SCAN run on cubic perovskite BaNbO3, under an applied pressure of 12 GPa finished: density of states within about 0.2 eV of the Fermi level = 0.236 states/eV per atom
r²SCAN run on Mn4Ni5 (I4/mmm), +1.5% biaxial strain in the (001) plane (remark: not the ground state) finished: density of states within about 0.2 eV of the Fermi level = 0.606 states/eV per atom, spin polarisation near the Fermi level = -46.26 %, largest spin moment on one atom = 3.746 μB
GGA-PBEsol run on HfCo2NiGe2 (P-4m2) finished: density of states within about 0.2 eV of the Fermi level = 1.055 states/eV per atom
HSE run on YAl (Cmcm) (remark: doubtful: it relaxed to a cell whose proportions differ from the given one's by over 8%) finished: density of states within about 0.2 eV of the Fermi level = 0.774 states/eV per atom, mean Fermi velocity = 3.844 10⁵ m/s, shear modulus (Hill average) = 23.26 GPa, Young's modulus (Hill average) = 57.96 GPa, Poisson's ratio (Hill average) = 0.246, longitudinal speed of sound in a polycrystal = 4.231 km/s
HSEsol run on Cr6WSi (Pm-3) finished: density of states within about 0.2 eV of the Fermi level = 0.428 states/eV per atom
r²SCAN run on rock salt ZnSe, under an applied pressure of 4 GPa finished: density of states within about 0.2 eV of the Fermi level = 0.259 states/eV per atom, mean Fermi velocity = 4.338 10⁵ m/s
LDA run on NbMn2S6 (C2/m) finished: density of states within about 0.2 eV of the Fermi level = 0.519 states/eV per atom, spin polarisation near the Fermi level = -57.89 %, largest spin moment on one atom = 2.503 μB
LDA run on GdNb2Al4 (I4/mmm) finished: density of states within about 0.2 eV of the Fermi level = 0.684 states/eV per atom, spin polarisation near the Fermi level = -12.27 %, largest spin moment on one atom = 6.994 μB